Computed values

LaLuTa2O8 [P2] by PBE → mean La-site bond distance (CN = 8) 2.510 angstrom